- Sc at the fcc Cu Σ5 (310)[001] symmetric tilt GB, one Cu atom replaced by solute per 0.81 nm² of GB, 2.7 Å from the boundary plane: r²SCAN (remark: this method missed its lab check) segregation energy from a substitutional site in bulk Cu (negative if bound) -0.20 eV
- interstitial O near the interface of amorphous Al2O3 on amorphous InGaZn4O7, 5.4 Å into the amorphous Al2O3 from interface 2, bonded to 1 O at charge +2, bonded to 4 Al at charge -2: TASK (remark: one site in one model; a metastable level in HSE06; the glass itself may hold the carrier; the same calculation in HSE06 missed its lab check) transition level above valence band of amorphous InGaZn4O7 (+2/+1) 0.08 eV
- polar Pca2₁ Hf0.5Zr0.5O2 containing Ca on 3.12% of cation sites together with compensating O-site vacancies on 1.56% of O sites, fully relaxed (zero stress), one Zr16Hf15CaO63 SQS realization, single ferroelectric domain, Voigt axes 1 ∥ long lattice vector and 3 ∥ P counted from fluorite: r²SCAN+rVV10 (remark: not checked against measurements) elastic constant C44 88 GPa, elastic constant C55 85 GPa, elastic constant C66 120 GPa
- OH-terminated a-WO3 (4.1 OH/nm²) as a model for tungsten native oxide, bis(ethylcyclopentadienyl)ruthenium adsorbed, 1.46 nm² supercell: r²SCAN+rVV10 (remark: one patch of a glass that a learned potential made) change in the cell's dipole moment on adsorption (positive if its positive end points outward) 0.42 e Å, zero-point correction to the adsorption energy 0.04 eV, harmonic entropy of adsorption (250 °C, 1 bar) -190 J/(mol K)
- InGaZnO4 quenched into the amorphous state at 270 K ps⁻¹, Ga atom (bonded to 4 O; 3.62 Å from the defect) at an O vacancy (charge +2; the missing O was bonded to 3 In; nearest metals In at 2.3 Å, In at 2.5 Å, In at 2.7 Å, In at 3.2 Å and Ga at 3.5 Å): HSE06 on r²SCAN geometries (remark: such values missed their lab check; a learned potential made the glass) quadrupole coupling C_Q of ⁷¹Ga 13.5 MHz
- the gas-phase reaction SeCl(NHtBu) → SeCl + NHtBu: PBE0-D3(BJ) (remark: not checked against measurements) bond dissociation enthalpy at 298 K 247.7 kJ/mol, reaction entropy at 298 K and 1 bar 168 J/(mol K)
- interstitial H in amorphous Ga-Zn oxide (Ga:Zn = 2:1), 168-atom sample no. 2: HSE (remark: a learned potential made the glass; not checked against measurements; the RPA puts such levels lower in energy) transition level below conduction band (+1/-1, between each charge's most stable site, counting only the hydride at -1) -0.38 eV, transition level below conduction band (+1/-1, between each charge's most stable site) 0.04 eV
- RuH2(PF3)4_ads on ruthenium (0001): rev-vdW-DF2 (remark: an adsorbed state has a lower form, perhaps behind a barrier; some starts fell apart, so it may be short-lived) shortest bond from adsorbate H to surface Ru 1.96 Å, longest Ru-P bond length within the adsorbate 2.29 Å, longest F-P bond length within the adsorbate 1.58 Å, longest Ru-H bond length within the adsorbate 1.77 Å
- α-cristobalite SiO2(101) with 2.4 OSiMe3 and 2.4 OH per nm², reaction O-H* + SiMe3(NMe2) → O-SiMe3* + HNMe2 (first ligand exchange), 1.63 nm² surface cell: HSE06-D3(BJ)//r²SCAN+rVV10 (remark: r2SCAN+rVV10 missed its lab check on barriers) activation barrier (from the adsorbed state) 0.61 eV, transition-state energy (relative to the separated reactants) 0.09 eV, reverse barrier (from the adsorbed products) 1.24 eV, overall barrier (largest rise from any state to a later one, desorption included) 0.61 eV
- isolated HfO2(111) slab of 5 cation planes built from the cubic P-43m phase, at -4.5% biaxial strain, bare, held to its symmetry: one-shot HSE06 on r²SCAN+rVV10 orbitals and geometries (remark: not checked against measurements; keeps its phase only while its symmetry is held; the k-mesh can miss a band edge) ionisation energy (polarization's positive face) 8.47 eV, ionisation energy (polarization's negative face) 8.10 eV, electron affinity (polarization's positive face) 2.46 eV, electron affinity (polarization's negative face) 2.08 eV, calculated band gap (counting any surface states) 6.01 eV
- single Mo atom on free-standing ML 1H-MoS2 with one empty S column, activated state for permeation through the membrane: r²SCAN+rVV10 deformation energy of the sheet 3.84 eV
- Mo((CH3)3CN)Cl adsorbed on Mo(110): RPBE//rev-vdW-DF2 (remark: the same calculation in rev-vdW-DF2 missed its lab check) formation energy (against Mo(s), CH4(g), NH3(g), HCl(g) and H2(g)) 2.35 eV
- one Ti atom on unsupported 1H-MoS2 monolayer at 6% biaxial tensile strain with a closest pair of S vacancies split between the two faces, adsorbed state, 79-atom supercell of the sheet: r²SCAN+rVV10 highest filled level relative to the vacuum (on the atom's side) -5.58 eV, lowest empty level relative to the vacuum (on the atom's side) -5.06 eV
- two-atom system of uncharged Sb and Pt in free space, lowest electronic state found, relative to the separated-atom limit: scalar-relativistic PBE0 (remark: not checked against measurements; lacks spin-orbit coupling, which matters here) interaction energy (1.2 Å apart) 132.9 eV, interaction energy (1.3 Å apart) 84.80 eV, interaction energy (1.4 Å apart) 53.66 eV, interaction energy (1.5 Å apart) 32.81 eV, interaction energy (1.6 Å apart) 19.27 eV, interaction energy (1.8 Å apart) 4.860 eV
- rock salt AlN with Zn on 25% of the cation sites and Ta on 12.5% of the cation sites, stress-free, one quasi-random Al30Zn12Ta6N48 cell: r²SCAN (remark: the same calculation in HSE06 missed its lab check) calculated band gap (counting any defect levels) 1.24 eV
- amorphous Si2N2O surface model with NH2, OH and NH groups at respective areal densities of 1.7, 3.4 and 3.4 nm⁻², reaction O-H* + PH2(tBu) → O-PH(tBu)* + H2 (PH2(tBu) = (tert-butyl)phosphine), supercell area 1.18 nm², p_gas = 10 Pa: transition-state theory on rev-vdW-DF2//r²SCAN+rVV10 (remark: this method missed its lab check on sticking probabilities; its edge-sharing tetrahedra may be unusually reactive; one patch of a glass that a learned potential made; the slab has a lower form; with estimated vibrations) log10 of the net rate per site in s⁻¹, ignoring competing reactions (150 °C) -23.3, log10 of the net rate per site in s⁻¹, ignoring competing reactions (250 °C) -18.9, log10 of the net rate per site in s⁻¹, ignoring competing reactions (350 °C) -16.0, log10 of the net rate per site in s⁻¹, ignoring competing reactions (450 °C) -13.8
- V2B3 (Cmcm): optB88-vdW//rev-vdW-DF2 (remark: not checked against measurements) harmonic free energy of formation at 200 °C -0.745 eV/atom, harmonic free energy of formation at 300 °C -0.740 eV/atom, harmonic free energy of formation at 400 °C -0.735 eV/atom
- gas-phase reaction ZrCl3(NiPr2) → ZrHCl3 + iPrN=CMe2: transition-state theory on CCSD(T)//PBE0-D3(BJ) (remark: not checked against measurements; the saddle lies below the separated products) log10 of the high-pressure rate constant in s⁻¹ (200 °C) -5.9, log10 of the high-pressure rate constant in s⁻¹ (300 °C) -2.5, log10 of the high-pressure rate constant in s⁻¹ (400 °C) -0.1
- reaction 5 Ta(CH3)3Cl2(g) + 32 SiHCl3(g) → Ta5Si3(s) + 15 SiCl3CH3(g) + 14 SiCl4(g) + 27/2 H2(g) + 5 HCl(g): ωB97M-V with measured sublimation enthalpies and rev-vdW-DF2's formation energy of the solid (remark: this method missed its lab check) reaction enthalpy at 298 K -15.10 eV
- β-ZrF4(100) slab, reaction Zr* + 4 F* + 3 HCl(g) → Zr vacancy + ZrFCl3(g) + 3 HF(g) at a top Zr atom (originally bonded to 6 F), 1.54 nm² surface cell: RPBE//r²SCAN+rVV10 (remark: r2SCAN+rVV10 missed its lab check on which materials etch) overall reaction energy per atom removed 1.37 eV
- a-In-Zn-O (cation ratio In:Zn = 1:1), O atom (bonded to 2 In and 1 Zn; to 1 In and 2 Zn without the defect; 2.36 Å from the defect) at interstitial H (charge -1; as H on metal; nearest metals Zn at 1.6 Å, In at 2.1 Å, In at 2.3 Å, Zn at 2.6 Å and Zn at 3.1 Å): r²SCAN (remark: not checked against measurements; a learned potential made the glass; usually not the lowest form at this charge; includes a lasting rearrangement of the glass; without the cell's charged background, about 0.2 eV higher per unit of positive charge; with the core hole its sign may differ) initial-state O 1s binding-energy shift (relative to its element's mean in the defect-free film) -0.03 eV, initial-state O 1s binding-energy shift (relative to the same atom without the defect) 0.15 eV
- bare RuAl(110), surface Ru atom (bonded to 6 Al and 4 Ru, and to S of the adsorbate; 0.1 Å above the adsorbate-free surface's top heavy atom; one of 2 alike) beside adsorbed atomic S, coverage 1.00 per nm²: r²SCAN ΔSCF on r²SCAN+rVV10 geometries (remark: its lab check passed, but had no case like this; its calibration, in a metal, may not carry over) core-level Ru 3d5/2 binding energy (from the Fermi level, calibrated to one measured line) 278.99 eV
- Zr (P63/mmc, hexagonal), basal ⟨a⟩-type edge dislocation, 1/3⟨11-20⟩(0001) slip system, line direction ξ = ⟨1-100⟩, dipole supercell with cores 27 Å apart: r²SCAN on PBEsol geometries (remark: not checked against measurements) line energy (core and elastic parts) 0.759 eV/Å
- gas-phase reaction e + OsF3 → OsF2 + F⁺ + 2e: B2GP-PLYP-D3(BJ)//ωB97X-D3(BJ) (remark: not checked against measurements) thermochemical threshold energy at 0 K 21.10 eV
- dissociation of gaseous Ni(PF3)4 into Ni(PF3)3 and PF3: PBE0-D3(BJ)//ωB97X-D3(BJ) (remark: not checked against measurements) bond dissociation energy at 0 K 1.58 eV
- t-phase ZrO2 (P42/nmc) with 3.12% Ba (cation-site basis) and 1.56% compensating O vacancies (O-site basis), εxx = εyy = -3% referred to the polar phase's (001) plane, this phase's own lowest-energy orientation, one SQS realization, Zr31BaO63: HSE06 on r²SCAN+rVV10 geometries (remark: the same calculation in r2SCAN+rVV10 missed its lab check) energy relative to the polar Pca21 film 5.1 meV per formula unit
- amorphous SrTiO3, reaction Sr-O + H2O → Sr-OH + H-O of one molecule with one Sr-O bond, mean over 3 typical bonds: r²SCAN+rVV10 (remark: this method missed its lab check on reaction energies; a learned potential made the glass; the search is unsure in glasses with a metal; at some sites the attacked bond doesn't fully break) reaction energy (from the free gas and the empty glass, negative if favourable) -0.18 eV
- VCl2⁺ + O + 2e⁻ channel in electron ionization of gaseous VOCl2: PBE0-D3(BJ)//ωB97X-D3(BJ) (remark: not checked against measurements) thermochemical threshold energy at 0 K 14.55 eV
- gas-phase dissociation Ga(CH2Ph)Cl2 → GaCl2 + CH2Ph: ωB97M-V//ωB97X-D3(BJ) (remark: not checked against measurements) bond dissociation energy at 0 K 2.66 eV
- AlH2Br(ads) on Al3Ta(110) with Al termination: detailed balance with unit sticking on rev-vdW-DF2 (remark: this method missed its lab check on binding energies) log10 of the desorption rate constant in s⁻¹ (200 °C) -5.0, log10 of the desorption rate constant in s⁻¹ (300 °C) -1.1, log10 of the desorption rate constant in s⁻¹ (400 °C) 1.6
- α-Al2O3 (R-3c), Si on Al's site next to a vacancy of Al, charge -1, spin 1/2, about C1 symmetry, nucleus: O with 3 Al at 1.77 to 1.84 Å, 2.7 Å from the atom with the most spin: HSE isotropic ¹⁷O hyperfine coupling a -4.54 MHz, axial ¹⁷O hyperfine coupling b (A∥ = a + 2b) -4.68 MHz, quadrupole coupling eQVzz/h of ¹⁷O 3.98 MHz, field-gradient asymmetry η 0.17, net spin on the atom (in its Voronoi cell) 0.024 electrons, net s spin on the atom (in its PAW sphere) 0.001 electrons
- fluorinated bixbyite Y2O3(111), with 3.1 bridging F per nm², etch step HBr(g) → Br (on 3 Y) + H (on 1 O) (HBr splitting its H-Br bond, starting over Y and O), 1.94 nm² cell: rev-vdW-DF2//r²SCAN+rVV10 (remark: not checked against measurements) reaction energy (from the separated reactants to the product) -2.60 eV